First-principles data

Crystal	Symmetry	Case	Method	Remark	Result
In2GaN3	No. 156	substitutional Mg on the In site (site 2 of 2), 25% Mg-doped	DFT (LDA)	doubtful	total magnetic moment per cell 0.011 Bohr magnetons; largest on-site spin moment 0.008 Bohr magnetons
PbGeSi6C6Sn2	Pm	sheet, 1 layer	DFT (PBEsol)	-	electronic density of states near the Fermi level (within about 0.2 eV) 0.165 states/eV per atom
theta-tantalum nitride	No. 187	(11-20)-oriented surface, 4.4 Å thick film	WC	doubtful: it includes the strain energy of another functional's geometry	specific surface energy 3.6 J/m^2
PtAu5	No. 12	(100)-oriented surface, 21.2 Å thick film	DFT (PBE)	-	specific surface energy 0.8 J/m^2